Calculated properties

amorphous form of InGaZnO4, O atom (neighbours Zn at 1.96 Å (which has 4 O), In at 2.15 Å (5 O), In at 2.16 Å (5 O), Zn at 2.36 Å (6 O); H at 2.26 Å; 2.26 Å from the defect) at interstitial H (charge 0; as H on metal; nearest metals Zn at 1.7 Å, Zn at 1.8 Å, In at 2.4 Å, Zn at 2.5 Å and In at 3.2 Å); r2SCAN meta-GGA (remark: a learned potential made the glass; this form is never the stable one in HSE06); one-third of the trace of the ¹⁷O hyperfine tensor: -40.0 MHz; ¹⁷O hyperfine tensor eigenvalue closest to zero: -10.0 MHz; principal ¹⁷O hyperfine coupling constant of intermediate magnitude: -10.0 MHz; principal value of A(¹⁷O) with the largest magnitude: -100 MHz
amorphous indium gallium zinc oxide with an atomic ratio of In:Ga:Zn = 1:3:6, O atom (neighbours Zn at 2.03 Å (which has 4 O), Zn at 2.03 Å (4 O), In at 2.15 Å (5 O), In at 2.15 Å (4 O); 3.0 Å from the defect) at an O vacancy (charge +1; the missing O was bonded to 3 In and 1 Zn; nearest metals In at 2.3 Å, Zn at 2.5 Å, In at 2.5 Å, In at 2.6 Å and In at 3.0 Å); LAK on r2SCAN geometries (remark: not checked against measurements; a learned potential made the glass; it may ionize in a larger cell; this form is never the stable one in HSE06); one-third of the trace of the ¹⁷O hyperfine tensor: -138 MHz; ¹⁷O hyperfine tensor eigenvalue closest to zero: -127 MHz; principal ¹⁷O hyperfine coupling constant of intermediate magnitude: -127 MHz; principal value of A(¹⁷O) with the largest magnitude: -160 MHz
amorphous In-Zn oxide (In:Zn = 5:1), O atom (neighbours In at 2.03 Å (which has 5 O), In at 2.08 Å (6 O), In at 2.13 Å (6 O); H at 2.20 Å; 2.2 Å from the defect) at interstitial H (charge 0; as H on metal; nearest metals In at 2.0 Å, In at 2.1 Å, Zn at 3.1 Å, In at 3.2 Å and In at 3.5 Å); LAK on r2SCAN geometries (remark: a learned potential made the glass; the structure isn't a minimum in HSE06; this form is never the stable one in HSE06); one-third of the trace of the ¹⁷O hyperfine tensor: -55.0 MHz; ¹⁷O hyperfine tensor eigenvalue closest to zero: -20.0 MHz; principal ¹⁷O hyperfine coupling constant of intermediate magnitude: -21.0 MHz; principal value of A(¹⁷O) with the largest magnitude: -124 MHz
amorphous Ga-Zn-O with Ga:Zn = 1:1, O atom (neighbours Ga at 1.82 Å (which has 4 O), Zn at 1.88 Å (4 O), Zn at 1.93 Å (4 O); 2.53 Å from the defect) at an O vacancy holding two H (charge +1; as two H on metals; the missing O was bonded to 2 Ga and 1 Zn; nearest metals Ga at 2.0 Å, Zn at 2.0 Å, Ga at 2.4 Å, Zn at 3.1 Å and Ga at 3.2 Å); r2SCAN meta-GGA (remark: a learned potential made the glass; the structure isn't a minimum in HSE06; this form is never the stable one in HSE06); one-third of the trace of the ¹⁷O hyperfine tensor: -24.2 MHz; ¹⁷O hyperfine tensor eigenvalue closest to zero: -11.1 MHz; principal ¹⁷O hyperfine coupling constant of intermediate magnitude: -11.5 MHz; principal value of A(¹⁷O) with the largest magnitude: -50.0 MHz